Simulation summary

formula, symmetry, method, result
rhombohedral CdInSbTe, R3m, "the study of doping limits (r²SCAN+rVV10, against HSE06's band edges)", n-type doping limit below the conduction-band bottom -0.26 eV
tetragonal In₄Sb₃P, I4̄2m, "the study of doping limits (r²SCAN+rVV10, against HSE06's band edges)", n-type doping limit below the conduction-band bottom -0.78 eV
monoclinic CdZn₂Se₃, Cc, "the study of doping limits (r²SCAN+rVV10, against HSE06's band edges)", n-type doping limit below the conduction-band bottom -0.30 eV; p-type doping limit above the valence-band top -0.37 eV
tetragonal Ba₄Bi₂O, I4mm, "the study of doping limits (r²SCAN, against HSE06's band edges)", n-type doping limit below the conduction-band bottom -0.58 eV; p-type doping limit above the valence-band top -0.37 eV
Ba6BiP3, P21/m, "the study of doping limits (r²SCAN, against HSE06's band edges)", n-type doping limit below the conduction-band bottom -0.291 eV; p-type doping limit above the valence-band top -0.06 eV
orthorhombic Sr₃Al₂N₄, Pnna, "the study of doping limits (r²SCAN, against HSE06's band edges)", n-type doping limit below the conduction-band bottom -0.03 eV; p-type doping limit above the valence-band top 0.51 eV
orthorhombic ZrSiTe₄, Cmc2₁, "the study of doping limits (r²SCAN+rVV10, against HSE06's band edges)", n-type doping limit below the conduction-band bottom -0.29 eV; p-type doping limit above the valence-band top -0.48 eV
rhombohedral ZnGa₄As₄S, R3m, "the study of doping limits (r²SCAN, against HSE06's band edges)", n-type doping limit below the conduction-band bottom 0.38 eV; p-type doping limit above the valence-band top -0.38 eV; higher doping limit 0.38 eV